First-principles data

DFT (r2SCAN) run on Au2AgSn4 intermetallic [R-3m, no. 166], at the lattice parameters of Pt2AgSn4 finished: density of states N(E) averaged over approximately E_F ± 0.2 eV = 0.363 states/eV per atom
DFT-PBEsol run on Mn4PdNi [Amm2] finished: density of states N(E) averaged over approximately E_F ± 0.2 eV = 1.184 states/eV per atom
DFT-PBEsol run on PdRu5Ge3 (palladium ruthenium germanide) [Amm2, no. 38] finished: density of states N(E) averaged over approximately E_F ± 0.2 eV = 0.942 states/eV per atom
N12 run on ordered ZrTa1.5Nb0.5N [P4mm, no. 99], -1.6% (001) biaxial strain finished: density of states N(E) averaged over approximately E_F ± 0.2 eV = 0.651 states/eV per atom
PBEsol+SOC run on Gd2MnIr4As3 (gadolinium manganese iridium arsenide) [P-4m2, no. 115] finished: density of states N(E) averaged over approximately E_F ± 0.2 eV = 0.514 states/eV per atom, maximum atom-resolved spin moment = 6.717 μB, largest magnitude of the atomic orbital moment μ_L = 0.080 μB
hybrid DFT (HSE06) run on Mo3Ru2Cu3 intermetallic [R32, no. 155] finished: density of states N(E) averaged over approximately E_F ± 0.2 eV = 0.433 states/eV per atom, G_Hill = 79.97 GPa, E_VRH = 214.0 GPa, C11 = 351.4 GPa, C12 = 161.8 GPa, C13 = 162.6 GPa
rev-vdW-DF2 run on Hf3SSe2Te3 [P3m1], +1.6% biaxial strain in the (0001) plane, other dimensions held finished: density of states N(E) averaged over approximately E_F ± 0.2 eV = 0.219 states/eV per atom, elastic strain energy = 4.251 meV/atom, mean in-plane stress σ_∥ (positive = tensile) = 1.591 GPa
WC run on Ga4AsBi3 [P-43m, no. 215] finished: density of states N(E) averaged over approximately E_F ± 0.2 eV = 0.091 states/eV per atom